DFT results

Al<sub>2</sub>Ga<sub>2</sub>SbP<sub>3</sub> (P3m1, no. 156) by LAK (remark: doubtful: it includes the strain energy of another functional's geometry) → mixing energy relative to GaAlP<sub>2</sub> and GaAlSb<sub>2</sub> in the P3m1 structure 99.64 meV per atom